First-principles data

With PBEsol, we obtain for KAlSe2O8 in C2/m a shear modulus (VRH average) of 23.58 GPa, a modulus of elasticity (Hill average) of 58.01 GPa, a Voigt-Reuss-Hill Poisson ratio ν_VRH of 0.230, a vL (polycrystal) of 4.454 km s⁻¹ and a polycrystalline transverse sound velocity of 2.637 km s⁻¹.
Calculations on Mg2AlIn3O8 in R-3m with r2SCAN yield an electron band mass of 0.30 m0.
With PBEsol, we obtain for Mg2Cd2ZnTe5 in R3m a c13 of 27.26 GPa, a c33 of 67.24 GPa, a c44 of 11.82 GPa, a Voigt-Reuss-Hill Poisson ratio ν_VRH of 0.344, a vL (polycrystal) of 3.437 km s⁻¹ and a polycrystalline transverse sound velocity of 1.675 km s⁻¹.
With HSE06, we obtain for ScZr2N in Cmmm an average volume per atom of 18.2 Å3/atom.